Calculated properties

r2SCAN run on TiVO4 [Pca21], Al substituting for V, 1 in 8 (remark: doubtful: the cell isn't fully relaxed) finished: net spin magnetic moment per cell = 6 μ_B, largest local spin magnetic moment μ_spin = 0.806 μ_B
r2SCAN run on BaNiO3 [P6_3mc], Ni-site Be, 1 out of 6 finished: net spin magnetic moment per cell = 2.001 μ_B, largest local spin magnetic moment μ_spin = 0.477 μ_B
r2SCAN+D3(BJ)-ATM run on Ga2AlN3 [P31m], neutral Ga vacancy (site 2 of 2), 36-atom host supercell finished: net spin magnetic moment per cell = 3 μ_B, largest local spin magnetic moment μ_spin = 0.597 μ_B
r2SCAN run on CsLaMnCl6 [P312], In substituting for Mn, 1 in 6 finished: net spin magnetic moment per cell = 26 μ_B, largest local spin magnetic moment μ_spin = 4.587 μ_B
PBEsol run on spinel Mg2GeO4, Mg-site Fe, 1 out of 16 finished: net spin magnetic moment per cell = 4 μ_B, largest local spin magnetic moment μ_spin = 3.438 μ_B
HSE06 run on Sr2Zn2P3 [P-1], P-site Pb (4-fold site), 1 out of 12 (remark: doubtful) finished: net spin magnetic moment per cell = 0.500 μ_B, largest local spin magnetic moment μ_spin = 0.111 μ_B
r2SCAN+D3(BJ) run on Ga4Al4PAs7 [R3], Ge substituting for Al (site 2 of 2), 1 in 8 (remark: doubtful) finished: net spin magnetic moment per cell = 0.926 μ_B
HSE06 run on cubic BaSnO3 [Pm-3m], Nb substituting for Ba, 1 in 8 (remark: doubtful) finished: net spin magnetic moment per cell = 1.998 μ_B, largest local spin magnetic moment μ_spin = 1.402 μ_B